Al3 As1 N2 P2 (P3m1, #156), constrained to the InAl3N2P2 lattice
functional: HSE06
calculated band gap: 0.35 eV

C1 Co1 Y1 (P42/mmc, #131)
functional: r2SCAN
formation energy: -0.41 eV/atom

Ag2 Au1 Cu4 In2 (C2/m, #12)
functional: r2SCAN
lattice constant a: 9.270 Å
lattice constant b: 3.632 Å
lattice constant c: 8.817 Å
density: 10.57 g/cm³
mean distance to the nearest neighbour: 2.672 Å
β of the conventional cell: 108.4 °

Co1 Cu4 Ni3 (Cmm2, #35)
functional: r2SCAN+rVV10
formation energy: 0.09 eV/atom